Computed values

Q: What does r²SCAN+rVV10 give for C11H8BrN3O [P-1]?
A: The E_form is -0.05 eV atom⁻¹.